Calculated properties

Crystal & Space group & Case & Theory & Remark & Result & measured \\
\hline
hcp zinc metal & - & - & DFT (r2SCAN) & - & density 7.42 g/cm³; energy above competing phases -1 meV/atom; cohesive energy 1.46 eV/atom; states at Fermi level 0.19 per eV per atom & density 7.14 g/cm³ (hcp, 293 K), cohesive energy 1.35 eV per atom (hcp, 0 K) \\
BiScSe3 & Pnma & - & hybrid DFT (HSE06) & - & calculated band gap 1.7 eV & - \\
Ba3SiO5 & I4/mcm & (301) surface & DFT (r2SCAN) & may be polar & surface energy 0.9 J/m² & - \\
Ag2HgSiTe4 & I-42m & - & r2SCAN+rVV10 & - & density 6.40 g/cm³; energy above competing phases 15 meV/atom; cohesive energy 2.84 eV/atom & - \\
Zr2Co17 & R-3m & - & DFT (r2SCAN) & - & net magnetic moment 1.4 μB per atom & - \\
Li3Sc5S8 & R-3m & - & DFT (r2SCAN) & - & net magnetic moment 0.0 μB per atom & - \\
zirconium dialuminide & Cmmm & - & DFT (r2SCAN) & - & calculated band gap 0.0 eV & ZrAl2 (P63/mmc): band gap 0 eV (a metal, no gap) \\
cubic SrTiO3 & Pm-3m & interstitial F & the study of a defect (r2SCAN, against HSE06's band edges) & - & defect's formation energy in mid-gap, under the growth that favours it 2.61 eV; interstitial's formation energy in mid-gap, from its element -0.65 eV & - \\